DFT results

low-density non-crystalline SiO₂, one triplet O2 molecule, static structure, most stable location in one simulation box, center-to-nearest-atom distance in undisturbed glass: 3.14 Å, shortest O···O contact: 3.15 Å
functional: r2SCAN+rVV10
remark: the glass is a bond-switching model; the search can miss sites where the gas takes an electron or reacts
highest harmonic vibrational wavenumber of the guest in the rigid glass: 1630 cm⁻¹
guest harm. vib. freq. (2nd highest, glass fixed): 70 cm⁻¹
harmonic wavenumber ν̃ of the 3rd highest guest mode in a rigid glass matrix: 70 cm⁻¹
rigid-host harmonic frequency ω of guest mode 4 (in descending order of frequency): 60 cm⁻¹
rigid-host harmonic frequency ω of guest mode 5 (in descending order of frequency): 40 cm⁻¹
rigid-host harmonic frequency ω of guest mode 6 (in descending order of frequency): 30 cm⁻¹